Relaxed structures from a DFT study of N on O's site next to Y on Hf's site in HfO2 (P21/c); on the O site with 3 Hf at a mean 2.08 Å

They can include metastable forms, forms that only their symmetry keeps from distorting, and reference structures, such as a clean host or a free molecule. Many lattices were held, and may come from another functional. Learned potentials proposed many of the starting structures, and made any amorphous part.

A supercell with the defect (47 Hf, 1 N, 95 O and 1 Y atoms, charge +3, net moment 1 μB), relaxed in HSE06:
144
Lattice="-4.2489 10.3633 -5.2169 4.2489 10.3633 5.2169 11.0918 -5.1816 -5.2374" pbc="T T T"
Hf 7.618 5.218 -8.874
O 6.138 6.465 -7.908
O 6.63 3.855 -7.71
O 6.649 9.005 -7.721
O 8.596 6.252 -7.35
O 8.482 0.949 -7.087
O 8.492 11.23 -7.071
O 3.356 6.027 -7.02
Hf 5.048 4.964 -6.713
Hf 5.095 10.136 -6.744
Hf 7.298 2.397 -6.293
Hf 2.228 7.521 -6.296
Hf 7.304 7.539 -6.337
O 9.037 -1.721 -6.026
O 3.88 3.453 -5.97
O 8.958 3.598 -5.972
O 3.904 8.645 -6.018
O 8.977 8.668 -5.988
O -1.448 9.069 -5.876
N -2.001 10.29 -5.618
O 10.843 1.299 -5.356
O 10.865 6.443 -5.369
O 10.815 11.566 -5.361
O 5.754 1.27 -5.338
O 5.739 6.438 -5.327
O 0.602 6.472 -5.323
O 0.678 11.644 -5.346
O 5.717 11.616 -5.344
O 10.998 -3.944 -5.214
O 1.032 9.084 -5.159
O 6.196 3.925 -5.102
O 6.22 9.089 -5.116
O 8.097 1.709 -4.471
O 8.112 6.785 -4.536
O 8.023 12.029 -4.468
O 2.943 6.89 -4.42
O 2.943 12.111 -4.411
Hf 9.785 2.841 -4.151
Hf 9.757 7.979 -4.151
Hf 9.772 -2.399 -4.13
Hf 4.637 2.805 -4.132
Hf -0.454 7.953 -4.051
Hf 4.666 7.976 -4.141
Hf 9.671 13.128 -4.143
Hf 4.675 13.181 -4.122
Hf -0.192 13.296 -4.095
Hf 6.954 0.22 -3.759
Hf 11.973 0.217 -3.704
Hf 1.757 5.401 -3.698
Hf 6.886 5.387 -3.7
Hf 12.003 5.399 -3.717
Hf 1.789 10.587 -3.698
Hf 6.855 10.556 -3.696
Hf 11.962 10.576 -3.722
Hf 6.874 15.758 -3.711
O 8.617 -0.877 -3.425
O 3.429 4.263 -3.353
O 8.562 4.264 -3.363
O 8.552 9.437 -3.385
O 3.464 9.479 -3.424
O 8.568 14.64 -3.385
O 3.496 14.703 -3.387
O -1.712 9.367 -3.309
O 0.21 11.734 -2.768
O 5.339 1.314 -2.743
O 10.426 1.331 -2.741
O 5.311 6.495 -2.723
O 10.453 6.514 -2.743
O 0.193 6.565 -2.706
O 5.303 11.69 -2.73
O 10.403 11.709 -2.741
O 5.326 16.89 -2.727
O 0.556 3.979 -2.603
O 5.891 -1.355 -2.534
O 5.772 3.835 -2.492
O 10.908 3.856 -2.522
O 5.768 9.019 -2.504
O 10.896 9.045 -2.516
O 0.66 9.068 -2.504
O 5.791 14.203 -2.493
O 0.736 14.267 -2.486
O 7.659 6.108 -1.855
O 7.619 0.867 -1.831
O 2.484 6.021 -1.792
O 12.778 6.085 -1.837
O 2.501 11.243 -1.831
O 7.618 11.259 -1.82
O 2.574 16.579 -1.838
Hf 4.525 -0.185 -1.612
O 2.507 0.693 -1.471
Hf -0.962 5.014 -1.52
Hf 4.227 4.976 -1.521
Hf 9.357 4.982 -1.542
Hf 4.208 10.149 -1.547
Hf -0.899 10.176 -1.539
Hf 9.33 10.16 -1.543
Hf -0.941 15.275 -1.528
Hf 4.238 15.349 -1.529
Y 1.26 2.598 -1.174
Hf 6.528 2.411 -1.097
Hf 11.532 2.363 -1.118
Hf 1.328 7.563 -1.072
Hf 6.458 7.56 -1.108
Hf 11.567 7.568 -1.109
Hf 1.342 12.743 -1.067
Hf 6.426 12.733 -1.083
Hf 1.179 17.845 -1.088
O 8.186 3.493 -0.783
O 13.231 3.468 -0.824
O 3.039 8.648 -0.793
O 8.132 8.71 -0.758
O 3.028 13.875 -0.789
O 3.184 3.4 -0.673
O 4.894 6.457 -0.111
O 9.999 6.46 -0.128
O 4.88 11.609 -0.138
O 10.483 3.93 0.103
O 0.182 3.995 0.144
O 5.481 3.989 0.138
O 0.252 9.115 0.104
O 5.346 9.104 0.107
O 10.487 9.117 0.085
O 0.22 14.267 0.105
O 5.359 14.298 0.092
O 0.141 19.361 0.127
O 2.089 17.262 0.717
O 2.085 6.862 0.788
O 7.226 6.925 0.758
O 12.32 6.876 0.778
O 2.093 12.065 0.775
O 7.164 12.039 0.909
Hf 3.764 7.971 1.073
Hf 8.931 7.999 1.055
Hf 3.77 13.194 1.062
Hf 6.082 5.483 1.537
Hf 5.961 10.5 1.458
O 2.581 4.147 1.825
O 2.624 9.48 1.832
O 2.533 14.657 1.818
O 7.742 9.477 1.931
O 4.501 11.657 2.446
O 4.425 6.501 2.501
O 4.937 9.02 2.742
Hf 3.341 10.145 3.702
